r2SCAN+rVV10 gives P6/mmm CoSn(10-10) on F-43m AlP(110) (remark: this method failed a lab check: work of separation) a work of separation of 1.69 J/m².
r2SCAN+rVV10 predicts that AlTi4N3 (0001) [P63/mmc] with a MoSi2 (110) [I4/mmm] overlayer has a work of separation of 4.97 J/m², a shortest distance across of 2.47 Å and a contact potential of -0.709 eV.